Crystal	Symmetry	Method	Result
CrW2TeO12	P1	DFT (r2SCAN)	5p-projected electron count per Te site in the occupied bands 1.2; band center ε_5p − E_VBM of occupied Te states -6.00 eV; 2p-projected electron count per O site in the occupied bands 4.8; band center ε_2p − E_VBM of occupied O states -2.49 eV
NH4Te2	I-42m	r2SCAN+rVV10	2p-projected electron count per N site in the occupied bands 4.1; occupied N 2p band centre relative to EF -10.56 eV; 1s-projected electron count per H site in the occupied bands 0.5; occupied H 1s band centre relative to EF -10.58 eV; 5s-projected electron count per Te site in the occupied bands 1.9; occupied Te 5s band centre relative to EF -11.06 eV
C14H11FN2OS	P-1	r2SCAN+rVV10	2p-projected electron count per N site in the occupied bands 3.5; band center ε_2p − E_VBM of occupied N states -6.32 eV; 3p-projected electron count per S site in the occupied bands 4.4; band center ε_3p − E_VBM of occupied S states -1.35 eV; 2p-projected electron count per F site in the occupied bands 5.3; band center ε_2p − E_VBM of occupied F states -6.20 eV
Zr4Co2Zn5	P2/m	DFT (r2SCAN)	4d-projected electron count per Zr site in the occupied bands 3.4; occupied Zr 4d band centre relative to EF -2.04 eV; 3d-projected electron count per Co site in the occupied bands 7.9; occupied Co 3d band centre relative to EF -2.14 eV; 3d-projected electron count per Zn site in the occupied bands 9.9; occupied Zn 3d band centre relative to EF -7.26 eV
Fe2PtGe	P4/mmm	DFT (r2SCAN)	3d-projected electron count per Fe site in the occupied bands 6.7; occupied Fe 3d band centre relative to EF -3.06 eV; 5d-projected electron count per Pt site in the occupied bands 9.0; occupied Pt 5d band centre relative to EF -4.26 eV; 4s-projected electron count per Ge site in the occupied bands 1.5; occupied Ge 4s band centre relative to EF -9.76 eV
KDy(SO4)2·H2O	P21/c	DFT (r2SCAN)	3p-projected electron count per S site in the occupied bands 1.2; band center ε_3p − E_VBM of occupied S states -5.98 eV; 2p-projected electron count per O site in the occupied bands 4.9; band center ε_2p − E_VBM of occupied O states -2.81 eV
NdCoSi2	Cmcm	DFT (r2SCAN)	5d-projected electron count per Nd site in the occupied bands 2.4; occupied Nd 5d band centre relative to EF -2.71 eV; 3d-projected electron count per Co site in the occupied bands 8.0; occupied Co 3d band centre relative to EF -1.58 eV; 3p-projected electron count per Si site in the occupied bands 2.8; occupied Si 3p band centre relative to EF -3.22 eV
Gd5Y3O12	I2_12_12_1	DFT (r2SCAN)	2p-projected electron count per O site in the occupied bands 4.9; band center ε_2p − E_VBM of occupied O states -1.52 eV